DFT results

When tetragonal Hf$_{0.25}$Zr$_{0.75}$O$_2$ (P42/nmc) whose O sites are 4.69% vacant, uncompensated (zero external stress, random alloy modelled by one Zr$_{24}$Hf$_8$O$_{61}$ SQS) is calculated with r²SCAN (remark: the same calculation in r2SCAN+rVV10 missed its lab check), the relative energy with respect to the ferroelectric Pca2_1 phase is 31.0 meV per formula unit.